(101)-oriented alpha-cristobalite SiO<sub>2</sub> with 4.9 Q3 Si-OH surface sites per nm², loss peak (mostly the O-H stretch of weakly hydrogen-bonded OH bonded to Si; the lower in wavenumber of 2 such) in the infrared difference spectrum (after less before, reacting groups only, field normal to the surface, 20 cm-1 line width) of the step Al-O-H* + HfCl4 → Al-O-HfCl3* + HCl (earlier: AlMe3 monomer binds at O-H and loses Me as CH4, then H2O replaces the grafted group's Me with OH, releasing CH4 (twice)), 1.6 nm² cell / r2SCAN+rVV10 (remark: such values missed their lab check in r2SCAN+rVV10; the product may have lower forms) / harmonic frequency 3705 cm⁻¹
aqueous-phase Si-H oxidation of SiF<sub>3</sub>-H by H<sub>2</sub>O<sub>2</sub> with HCl, 3 further explicit waters, etchant at 1 mol/L, its parts already together, multistep oxidation / ωB97M-V/SMD//B3LYP-D4 (remark: this method missed its lab check) / relative Gibbs energy of the pre-reactive complex (25 °C, separated reactants as zero) 25.8 kJ/mol / ΔG<sub>IM</sub> relative to the sum of the isolated reactants (adduct intermediate, T = 25 °C) 43.2 kJ/mol / Gibbs energy of the second transition state relative to the separated reactants (Si-O forms, H-O forms, Si-H breaks, O-O breaks and H transfer, 25 °C) 96.0 kJ/mol / ΔG(separated reactants → product complex) at 25 °C -432.3 kJ/mol
NH<sub>2</sub>/H-terminated AlN(10-10) (one NH<sub>2</sub> on each surface Al, one H on each surface N), band of the wag of NH2 bonded to Al (mixed with the bend of NH bonded to Al and Mo; the lower in wavenumber of 2 such; one mode per cell) at the reacting site after the step N-H* + MoO2Cl2 → N-MoO2Cl* + HCl, 0.9 nm² cell / DFT (PBEsol) (remark: the product may have lower forms; less sure, as it couples to atoms that were held) / harmonic frequency 586 cm⁻¹
amorphous ternary oxide containing indium and zinc in a mole ratio of 1 to 3, Zn atom (with a share of the trapped electrons; neighbours O at 1.90, 2.01 and 2.10 Å; nearest metal Zn at 2.49 Å; 4.36 Å from the defect) at interstitial H (charge -1; as a hydroxyl; nearest metals Zn at 2.2 Å, Zn at 2.4 Å, Zn at 2.5 Å, Zn at 2.5 Å and Zn at 2.6 Å) / HSE06 ΔSCF on r2SCAN geometries (remark: not checked against measurements; a learned potential made the glass; it may ionize in a larger cell; metals trap two of the electrons, and in HSE06 such forms are almost never as stable as charge +1; without the cell's charged background, about 0.2 eV higher per unit of positive charge) / Zn 2p BE shift vs. mean Zn BE of the defect-free film -0.16 eV
ceria (CeO2) (Fm-3m), Se on O's site, in the growth that favours it most, with chemical potentials relative to the elements of 0 eV for Se and -2.57 eV for O / r2SCAN with HSE06 band edges (remark: not checked against measurements) / formation energy in the +4 charge state with the Fermi level at the valence band maximum -4.32 eV / formation energy in the +3 charge state with the Fermi level at the valence band maximum -2.09 eV / formation energy in the +2 charge state with the Fermi level at the valence band maximum -0.47 eV / formation energy in the +1 charge state with the Fermi level at the valence band maximum 1.76 eV / formation energy in the 0 charge state with the Fermi level at the valence band maximum 3.16 eV
MoSSe (S-Mo-Se upward) sliding atop MoSSe (Se-Mo-S upward) from AbA BcB to AbA CaC stacking, at +4% biaxial strain, sites lettered from the bottom, anions in capitals / DFT-LDA (remark: not checked against measurements; rough, as the gap is nearly or fully closed; the LDA lacks long-range dispersion) / binding energy per area between adjacent layers 14.11 meV/Å^2
product-side complex in the gas-phase protolytic ligand exchange AlCl3 + HBr → AlBrCl2 + HCl, spin multiplicity 1 / ωB97M-V//ωB97X-D3(BJ) (remark: not checked against measurements) / ΔH_298 with respect to the isolated reactants -33.3 kJ/mol
hydroxyl-covered wurtzite-type ZnO(0001) bearing 5.6 bridge-bonded OH groups per square nanometer, surface O atom (bonded to Zn, and to Si of the adsorbate; accepting an H bond from O; 0.6 Å above the adsorbate-free surface's top heavy atom) beside reacted SiH3(NiPr2) (split into C6H16NSi (on O) and H (on Zn)), coverage 0.92 per nm² / r2SCAN ΔSCF on r2SCAN+rVV10 geometries (remark: its lab check passed, but had no case like this; the slab has an unscreened polarization field; other products may be lower) / O 1s final-state shift vs. the substrate line 0.82 eV